Computed values

With HSE06, we obtain for Ga2InAsSb2 (space group P3m1) a cell volume per atom of 29.0 Å3/atom.

Calculations on Al2Cu2SeSTe2 (space group C2) (+3% uniaxial strain along [010]) with optB88-vdW yield a cell volume per atom of 24.5 Å3/atom.

With SevenNet-0 (machine-learned potential), we obtain for Ga2La4SiGe5 (space group C2) (remark: doubtful: it relaxed to a cell whose proportions differ from the given one's by over 8%) a cell volume per atom of 23.7 Å3/atom.

With HSE06, we obtain for AlGa2B6 (space group R-3m) a cell volume per atom of 9.0 Å3/atom.